Computed values

Calculations on a free-standing 3.07 nm thick (111) film of CoSi2 (Fm-3m) (30 atomic layers, both faces Si-terminated and cut 0.77 Å above the next Co layer, with 8.2 O atoms/nm² adsorbed in an ordered layer on the top face) with RPBE on rescaled r2SCAN geometries (remark: not checked against measurements) yield an E_ads per O atom (vs. ½ O2, negative = exothermic, ZPE excluded) of -2.21 eV.
Calculations on an isolated 1.71 nm thick (0001) slab of Ru (P6_3/mmc) (8 atomic planes, ordered array of 7.9 O adatoms per nm² on the upper surface) with RPBE on rescaled r2SCAN geometries (remark: not checked against measurements) yield an E_ads per O atom (vs. ½ O2, negative = exothermic, ZPE excluded) of -2.37 eV.